r2SCAN with semicore states run on In-Ga-O in the amorphous phase (In:Ga at. ratio 1:5), Ga atom (bonded to 5 O at 1.86 to 2.14 Å), melt-quench model no. 6, without defects (remark: such values missed their lab check; a learned potential made the glass) finished: ⁷¹Ga quadrupole coupling C_Q (eQV_zz/h) = -17.0 MHz
TASK on r2SCAN+rVV10 geometries run on Hf-doped 2H-WS2 (P63/mmc) with 4.17% of W sites substituted (7.7×10²⁰ cm⁻³), bulk layered material, ordered neutral dopants, lattice constants fixed at pristine r2SCAN+rVV10 values, SOC neglected (remark: not checked against measurements; its carriers just fill a band of the ordered array, and might be free in a random alloy) finished: ΔEC on doping, lowest sublevel of the split edge = -0.033 eV, spectral weight carried by the lowest level arising from the conduction-band-edge splitting = 19 %, doping-induced energy shift of the second level from the bottom of the split CB edge manifold = 0.030 eV, CB-edge spectral weight in the 2nd-lowest split level = 35 %, doping-induced conduction band edge shift ΔEc for the third split level from the bottom = 0.090 eV, spectral weight of the third-lowest level into which the conduction band edge splits = 39 %
r2SCAN meta-GGA run on amorphous In-Zn oxide (In:Zn = 1:5), Zn atom (bonded to 3 O; to 4 O without the defect; 3.76 Å from the defect) at an O vacancy holding two H (charge +2; as one H on metal and a hydroxyl; the missing O was bonded to 4 Zn; nearest metals Zn at 1.7 Å, Zn at 2.0 Å, Zn at 2.2 Å, Zn at 2.6 Å and In at 3.1 Å) (remark: such values missed their lab check; a learned potential made the glass; includes a lasting rearrangement of the glass) finished: electric quadrupole interaction constant C_Q(⁶⁷Zn) = 49.3 MHz, asymmetry ηQ of the quadrupole coupling tensor = 0.18
LAK on r2SCAN geometries run on amorphous Ga2O3, Ga atom (bonded to 4 O at 1.81 to 1.89 Å), defect-free, quenched sample 6 (remark: such values missed their lab check; a learned potential made the glass) finished: ⁷¹Ga quadrupole coupling C_Q (eQV_zz/h) = -19.0 MHz
rev-vdW-DF2 run on COOH(ad) on a Rh(111) slab preloaded with 1.9 acac ligands per nm², 1.57 nm² cell, acac: acetylacetonate finished: shortest O-Rh distance (adsorbate O, surface Rh) = 2.20 Å, shortest C-Rh distance (adsorbate C, surface Rh) = 1.96 Å, maximum O–C bond distance in the adsorbate = 1.32 Å, d(O–H) in the adsorbate = 1.01 Å
HSE06 hybrid DFT run on monoclinic HfO2 in P21/c, Mg on Hf's site next to interstitial Cu, charge +2, spin 1/2, about C1 symmetry, nucleus: O with 1 Cu at 1.81 Å, 2 Hf at 2.17 to 2.27 Å and 1 Mg at 2.23 Å, 2.71 Å from the atom with the most spin finished: l = 1 component of the spin population in the atom's PAW sphere = 0.042 electrons
HSE06 hybrid DFT run on Si vacancy decorated with 3 H atoms near the interface of HfSiO4 on Si(001), d = 3.1 Å into Si, interface 1: upper Si(001)/HfSiO4 (remark: one site in one model; this method missed its lab check) finished: isotropic HFCC (29Si) of the atom with the largest spin population, charge state 0 = -283.3 MHz
CCSD(T)//ωB97X-D3(BJ) run on the gas-phase dissociative electron attachment e⁻ + HfCpBr2 → HfBr2 + Cp⁻ (remark: not checked against measurements) finished: thermodynamic energy threshold E_thr at 0 K = 2.89 eV
transition-state theory on r2SCAN+rVV10 run on pristine GaAs(110), etch step CH3Cl(g) → CH3 (on 1 As) + Cl (on 1 Ga) (CH3Cl breaking its C-Cl bond), cell area 1.35 nm² (remark: not checked against measurements) finished: log10 of the reaction rate per free site in s⁻¹ from the gas phase at 1 Torr and 25 °C = 0.0, log10 of the reaction rate per free site in s⁻¹ from the gas phase at 1 Torr and 250 °C = 0.8, log10 of the reaction rate per free site in s⁻¹ from the gas phase at 1 Torr and 600 °C = 1.5, log10 of the rate constant in s⁻¹ for reaction from the adsorbed state at 25 °C = 1.6, log10 of the rate constant in s⁻¹ for reaction from the adsorbed state at 250 °C = 5.8, log10 of the rate constant in s⁻¹ for reaction from the adsorbed state at 600 °C = 8.1
DFT (PBEsol) run on Ru(0001), with a quarter layer of O in hcp hollows (2×2), band of the C-H stretch of CH bonded to two C and Ru (10 modes per cell) at the reacting site after the step RuCp2 → Ru(C5H5)* + C5H5*, 1.0 nm² cell (remark: not checked against measurements; the product may have lower forms) finished: IIR per cell (E ⊥ surface) = 2.2 km/mol
transition-state theory on RPBE//r2SCAN+rVV10 run on otherwise bare AlN(10-10) surface, reaction NH3(g) + C2H5* → NH2* + C2H6(g) (exchange with a surface group; the molecule's H atom bonds to the surface group's C atom, and the rest of the molecule stays on the surface) at a surface Al atom, with H bonded to a neighboring N, cell area 1.23 nm² (remark: not checked against measurements) finished: log10 of the reaction rate per free site (s⁻¹) from the gas phase at 1 Torr and 1100 °C = 2.2, log10 of the reaction rate per free site (s⁻¹) from the gas phase at 1 Torr and 1350 °C = 2.3, log10 of the reaction rate per free site (s⁻¹) from the gas phase at 1 Torr and 1600 °C = 2.5, log10 of the rate constant (s⁻¹) for reaction from the adsorbed state at 1100 °C = 8.0, log10 of the rate constant (s⁻¹) for reaction from the adsorbed state at 1350 °C = 8.8, log10 of the rate constant (s⁻¹) for reaction from the adsorbed state at 1600 °C = 9.4
r2SCAN meta-GGA run on amorphous In-Ga-Zn oxide (In:Ga:Zn = 3:2:1), O atom (bonded to 3 In and 1 Ga; 3.06 Å from the defect) at an O vacancy (charge 0; the missing O was bonded to 2 In and 1 Ga; nearest metals In at 1.7 Å, In at 1.9 Å, Ga at 2.6 Å, Ga at 3.1 Å and Ga at 3.4 Å) (remark: such values missed their lab check; a learned potential made the glass) finished: NQCC C_Q for ¹⁷O = 3.85 MHz, asymmetry ηQ of the quadrupole coupling tensor = 0.28
HSE06 on r2SCAN geometries run on amorphous mixed oxide of indium, gallium and zinc in the atomic proportions 2:3:1, O atom (bonded to 2 In and 1 Ga; 3.50 Å from the defect) at an O vacancy holding one H (charge -1; as H on metal; the missing O was bonded to 1 In and 2 Ga; nearest metals Ga at 1.7 Å, In at 1.8 Å, Ga at 2.1 Å, Ga at 3.0 Å and Ga at 3.5 Å) (remark: such values missed their lab check; a learned potential made the glass; the structure isn't a minimum in HSE06; metals trap two of the electrons, and in HSE06 such forms are almost never as stable as charge +1; includes a lasting rearrangement of the glass) finished: NQCC C_Q for ¹⁷O = 4.27 MHz
r2SCAN meta-GGA run on beta-Si3N4, Ce incorporated on the Si sublattice (Ce_Si) finished: Ce off-site displacement, q = -1 = 2.18 Å
binary-encounter-Bethe (BEB) theory on Hartree-Fock orbitals with an ωB97M-V threshold run on gaseous SbH2(NCO), name: dihydrido(isocyanato)antimony (remark: this method missed its lab check) finished: maximum total ionisation cross section by electron impact = 8.85 Å²
r2SCAN meta-GGA run on zinc-blende ZnSe in F-43m, Se on Zn's site, net spin 0 μB at charge 0 and 1 μB at charge -1 (remark: this method missed its lab check) finished: trap level Et − Ev (-1/0) = 1.50 eV, trap depth Ec − Et (-1/0) = 0.37 eV
HSE06 hybrid DFT run on an As vacancy with added H near the interface of Al2O3 on cation-terminated In0.5Ga0.5As(001), 2.0 Å into the In0.5Ga0.5As from interface 1, the upper cation-terminated (001) face of In0.5Ga0.5As against Al2O3 (remark: one site in one model; the passivant doesn't stay bonded at the defect; this method missed its lab check) finished: isotropic HFCC (115In) of the atom with the largest spin population, charge state -1 = -242.3 MHz
r2SCAN meta-GGA run on Ti_Ta substitution in the TiN(001)/amorphous Ta2O5/TiN(001) sandwich containing 5.2 extra O per nm², 2.6 Å from the outermost atomic plane of the electrode at interface 1, coordinated by 1 N and 6 O, 8.6×10¹³ cm⁻² (remark: one site in one model) finished: electrons donated by the defect to the electrode (Bader) = -0.34, distance from the Ti atom to its nearest bonded neighbour, O = 1.780 Å, net Bader charge of the Ti atom = 2.32 e
PBEsol on HSE06 geometries run on monoclinic ZrO2 in #14, Ta–La complex (Ta_Zr–La_Zr), charge +1, spin 1/2, about C1 symmetry, nucleus: Zr with 7 O at 2.03 to 2.27 Å, 2.27 Å from the atom with the most spin (remark: not checked against measurements; a lower, rearranged state exists) finished: quadrupolar coupling constant of ⁹¹Zr = -22.1 MHz
r2SCAN+rVV10 with HSE06 band edges run on rocksalt PbS, H incorporated on the S sublattice (H_S), optimal growth conditions for doping, H at -0.71 eV and S at -1.34 eV on a chemical-potential scale where the pure elements are 0 (remark: not checked against measurements) finished: defect formation energy at the valence band maximum (q = +1) = 1.31 eV, formation energy with the Fermi level at midgap = 1.71 eV
G0W0@r2SCAN + r2SCAN+rVV10 relaxation energies run on Mg3CdTe4 in P-43m, interstitial P, an ordered alloy (remark: a lower state may be missing; the guest may have taken a host atom's site; spin-orbit coupling matters here, and is left out; a charge may not be stable; an unsure finite-size correction; the host's gap may be too narrow; not converged with the cell's size; not checked against measurements) finished: trap level Et − Ev (+1/+3) = 0.47 eV
r2SCAN+rVV10 run on lone V ad-atom on W(110) (remark: this method missed its lab check on metal adatoms; functionals disagree on its spin) finished: atomic adsorption energy with respect to the isolated atom (negative means binding) = -4.696 eV
RPBE on rescaled PBEsol geometries run on Fe in Im-3m, cleavage through a sheet of P on Fe sites in the (100) plane, 3.22 P per nm² or 1 per 4 primitive cells of the plane, neutral cell, cut between atomic planes 1.39 Å apart (remark: not checked against measurements) finished: change in work of separation per P solute atom vs. the undoped crystal, without surface relaxation = -0.94 eV, rigid-block cohesive strength estimated at the separation of maximum traction in PBEsol = 27.6 GPa, relative shift of the maximum traction from the pure-crystal value, estimated at the opening of maximum traction in PBEsol = -8.8 %
rev-vdW-DF2 run on AlHBr(ads) → AlH(ads) + Br(ads) on Al-terminated D023-ZrAl3(110) (remark: this method missed its lab check) finished: energy barrier for the surface reaction from the adsorbed initial state = 0.14 eV
LAK on r2SCAN geometries run on In-Ga-O in the amorphous phase (In:Ga at. ratio 2:1), O atom (bonded to 2 In and 1 Ga; 3.09 Å from the defect) at an O vacancy (charge +2; the missing O was bonded to 3 Ga; nearest metals Ga at 2.2 Å, Ga at 2.5 Å, Ga at 2.6 Å, Ga at 2.8 Å and Ga at 3.1 Å) (remark: such values missed their lab check; a learned potential made the glass; the structure isn't a minimum in HSE06) finished: NQCC C_Q for ¹⁷O = 5.09 MHz
r2SCAN meta-GGA run on MgO in #225, Hf incorporated on the Mg sublattice (Hf_Mg), q = +1, spin S = 1/2 finished: Hf-O bond length (2 nearest O atoms) = 2.08 Å, spring constant along the Hf–O axis for each of the 2 nearest O atoms = 7.4 eV/Å², interatomic distance r(Hf–O) to the 3rd through 6th closest O atoms = 2.17 Å, spring constant for stretching between hafnium and the 3rd to 6th closest oxygen atoms = 7.2 eV/Å²
r2SCAN meta-GGA run on alpha-Al2O3 in #167, Zn–C complex (Zn_Al–C_O), q = +1 (remark: such values missed their lab check) finished: O 1s binding energy shift relative to defect-free bulk in the initial-state approximation (single atom 2.9 Å from the defect centre) = 0.00 eV, O 1s binding energy shift relative to defect-free bulk in the initial-state approximation (single atom 3.0 Å from the defect centre) = 0.64 eV, initial-state O 1s ΔBE referenced to the defect-free host (1 atom, distance to defect center 3.2 Å, algebraic minimum over 2 nonequivalent sites at that distance) = -0.10 eV, initial-state ΔEB(O 1s) w.r.t. perfect crystal (one atom at r = 3.2 Å from defect center, higher-valued of 2 site types at this r) = 0.52 eV, O 1s binding energy shift relative to defect-free bulk in the initial-state approximation (single atom 4.7 Å from the defect centre) = 0.72 eV, O 1s binding energy shift relative to defect-free bulk in the initial-state approximation (single atom 4.8 Å from the defect centre) = 0.75 eV
HSE06 + transition-state theory with a kT/h prefactor run on an O vacancy near the interface of amorphous La2O3 on amorphous SiO2, 1.2 Å into the amorphous SiO2 from interface 1, total charge 0, reaction: Si-Si + H2 → Si-H + H-Si (remark: one path at one site in one model; may include a change elsewhere in the stack; not checked against measurements) finished: log10(kf/s⁻¹) with zero-point energy correction at 125 °C = -15.5, log10(kf/s⁻¹) with zero-point energy correction at 400 °C = -3.6, log10 k_−1 (k_−1 in s⁻¹, reverse step, ZPE-corrected) at 125 °C = -19.5, log10 k_−1 (k_−1 in s⁻¹, reverse step, ZPE-corrected) at 400 °C = -6.0
HSE06-D3(BJ)//r2SCAN+rVV10 with a CCSD(T) cluster correction run on α-cristobalite SiO2(101) with 4.9 NH2 per nm², etch step (*O)3Si(NH2) + HCl(g) → (*O)2SiCl(NH2) + *OH (HCl breaking the Si-O back bond), cell area 1.63 nm² (remark: r2SCAN+rVV10 missed its lab check on barriers; a higher saddle may lie on the way; the surface is metastable, as it has a lower form) finished: E(TS) − E(separated reactants) = 1.25 eV, reverse activation energy = 0.37 eV
TASK on r2SCAN geometries run on Pmc21 MgZnO2 doped with 1.3×10^21 cm^-3 Ce on Zn sites (6.25% substitution), ordered alloy, neutral dopants in a periodic supercell, undoped r2SCAN lattice parameters, without SOC (remark: the same calculation in HSE06 missed its lab check) finished: calculated bandgap shift upon doping, measured between the host-like band edges = 0.008 eV
B3LYP-D4/C-PCM with 12 explicit outer waters run on aqueous [Hf(C6H5O3)(OH)(H2O)4]²⁺ ion, pentagonal bipyramidal, singlet, ligand bound by 1 carbonyl O and 1 phenolic O; ligand, in any protonation state: maltolate finished: average hafnium–phenolic O bond length = 2.158 Å, average Hf–O_carbonyl distance = 2.229 Å, mean bond length ⟨Hf–OH⟩ = 2.012 Å, mean Hf–O(water) bond distance = 2.213 Å, H-bond count with outer waters (solute as donor) = 8, total number of HBs accepted from the outer solvating waters = 3
HSE06 hybrid DFT run on amorphous Al2O3 on amorphous InGaZnO4, Zn atom (bonded to 3 O at 1.92 to 2.22 Å and 1 Ga at 2.45 Å; 1.6 Å from the defect's centre; 0.7 Å into the amorphous InGaZnO4 from the interface) at an O vacancy (charge 0; 0.2 Å into the amorphous InGaZnO4 from the interface) in a stack (remark: one small model of the interface) finished: ground-state Zn partial charge from intrinsic atomic orbitals = 1.37 e